First-principles data

With DFT (r2SCAN), we obtain for an O atom (bonded to 1 In and 2 Ga; 3.01 Å from the defect) at an O vacancy holding one H (charge +1; as H on metal; the missing O was bonded to 1 In and 2 Ga; nearest metals Ga at 2.1 Å, In at 2.3 Å, Ga at 2.7 Å, Ga at 3.3 Å and In at 3.5 Å) in amorphous In-Ga oxide (In:Ga = 3:1) (remark: not checked against measurements; a learned potential made the glass; without the cell's charged background, about 0.2 eV higher per unit of positive charge; with the core hole its sign may differ) an initial-state contribution to the O 1s binding energy shift from the average over O atoms in the defect-free film of -0.08 eV and an O 1s BE shift (initial state only, same atom, defective minus pristine) of 0.22 eV.
Calculations on one H atom captured in an O vacancy in a-InGaZnO_x (In:Ga:Zn = 5:1:3) (charge +1, with H bonded to Zn at 1.60 Å, In at 2.05 Å, and 2.66 Å from the nearest O) with DFT (r2SCAN) (remark: a learned potential made the glass; this method's wavenumbers just missed their lab check) yield a highest hydrogen mode frequency, harmonic of 1598 cm⁻¹ and a Q_B(H) of -0.46 e.
Calculations on the Σ5 (210)[001] symmetric tilt CSL boundary in L1₂ Al3Sc with Sc substituted by Zn (most stable site, one solute atom per 1.12 nm²) with DFT (r2SCAN) yield a shortest Zn-Al distance from the solute of 2.58 angstrom, a shortest Zn-Sc distance from the solute of 2.82 angstrom and a Voronoi polyhedral volume of the Zn solute atom of 17.0 Å3.
Calculations on hexagonal BNi4Y [No. 191] (averaged over orientations, single crystal with fully diffuse surfaces) with RPBE + a Boltzmann size-effect model (remark: not checked against measurements; its bulk resistivity comes from a calculation that missed its lab check) yield a ρ(295 K) of a square wire, w = h = 5 nm of 66.9 μΩ·cm, a ρ(295 K) of a square wire, w = h = 10 nm of 44.7 μΩ·cm, a ρ(295 K) of a square wire, w = h = 20 nm of 33.5 μΩ·cm and a ρ(295 K) of a square wire, w = h = 50 nm of 26.9 μΩ·cm.